H3 Nb2 Se6 Ta1 (Cc)
functional: LDA
remark: doubtful: it includes the strain energy of another functional's geometry
ΔE relative to the Cm ordered structure (67% unlike pairs): 0.110 meV atom⁻¹

SnF4 (C2/c)
functional: HISS
calculated smallest direct gap: 6.679 eV

Cd4 S1 Se1 Te2 (P$\bar{4}$m2)
functional: SCAN0
calculated smallest direct gap: 2.250 eV

Bi3 La4 Te1 (P2/c), (100) plane strained biaxially by -0.5%
functional: HISS
cell volume per atom: 35.7 Å³/atom

Ba1 Ge1 Rh1 Sr1 (R3m), under biaxial strain of -3% in the (0001) plane, other dimensions fixed
functional: optB88-vdW
mean density of states in a window of roughly ±0.2 eV centred on E$_F$: 0.986 states/eV per atom

Al4 Co2 Cu1 (R$\bar{3}$m)
functional: r2SCAN
cell volume per atom: 12.9 Å³/atom

O6 Sr3 W1 (C2/m), (010) plane strained biaxially by +2%
functional: PBEsol
hole eff. mass (directional harmonic avg.): 2.278 m0
E$_{strained}$ − E$_{unstrained}$: 7.175 meV atom⁻¹
average in-plane stress (tensile positive): 3.947 GPa

Au2 K1 P1 (I$\bar{4}$2d)
functional: TPSS
remark: doubtful
formation energy from the elements: -0.27 eV atom⁻¹

Al4 Co1 Cu4 Ni1 (Cm), +0.5% uniaxial deformation along [001]
functional: r2SCAN
cell volume per atom: 13.0 Å³/atom

Cl1 S1 V1 (C2/m)
functional: MVS
mean density of states in a window of roughly ±0.2 eV centred on E$_F$: 0.664 states/eV per atom

La3 Lu2 O9 Y1 (P3m1), +0.5% uniaxial deformation along [0001]
functional: HSE06
cell volume per atom: 14.7 Å³/atom

FeSi (P63/mmc), started as wurtzite
functional: PBEsol
net magnetic moment μ: 0.65 Bohr magnetons per atom
measured: FeSi (phase not stated): saturation moment per atom 0.1 μB (5 K, disordered alloy, per Fe atom, magnetisation measurements)